Calculated properties

an isolated pair of neutral Ca and Ba atoms, lowest electronic state found, relative to the separate atoms / scalar-relativistic r²SCAN (remark: not checked against measurements) / interatomic potential energy U(r) at r = 0.7 Å: 631.0 eV / interatomic potential energy U(r) at r = 0.8 Å: 405.9 eV / interatomic potential energy U(r) at r = 0.9 Å: 274.0 eV / interatomic potential energy U(r) at r = 1 Å: 188.8 eV / interatomic potential energy U(r) at r = 1.1 Å: 128.8 eV / interatomic potential energy U(r) at r = 1.2 Å: 88.83 eV
N + Re system (two neutral atoms in free space), most stable electronic state found, E = 0 for the dissociated atoms / scalar-relativistic PBE0 (remark: not checked against measurements; lacks spin-orbit coupling, which matters here) / interatomic potential energy U(r) at r = 1.4 Å: -2.719 eV / interatomic potential energy U(r) at r = 1.5 Å: -4.597 eV